First-principles data

With HSE, we obtain for AuBiOSe (space group Cmme) (lattice fixed to that of AuBiOS) (remark: without LO-TO splitting) a highest-frequency Γ mode without LO–TO splitting of 427 cm⁻¹.

With MS1, we obtain for ordered In₀.₅Al₀.₅As₀.₇₅P₀.₂₅ (space group R3m) a volume of 25.2 A^3/atom.

With MS-PBEl, we obtain for Zr₂AgCu (space group P4mm) a formation energy of -0.15 eV/atom.

Calculations on SrAu₂Sn₂ (space group I4/mmm) with WC yield a D(E) averaged from about 0.2 eV below to about 0.2 eV above EF of 0.426 states/eV per atom.

With HSE, we obtain for Hg3Zn2Te5 (space group I-4m2) a computed Eg (direct) of 0.680 eV.

Calculations on Ti₅Mo (space group Cmmm) with PET-MAD-S 1.6 (machine-learned potential) yield a formation energy of -0.06 eV/atom.

Calculations on Mg₃AuGa₃Ge₂ (space group P6̄2m) with mBEEF yield a D(E) averaged from about 0.2 eV below to about 0.2 eV above EF of 0.277 states/eV per atom.

Calculations on AgCdI₃ (space group C2/m) with rVV10 yield a volume of 35.7 A^3/atom.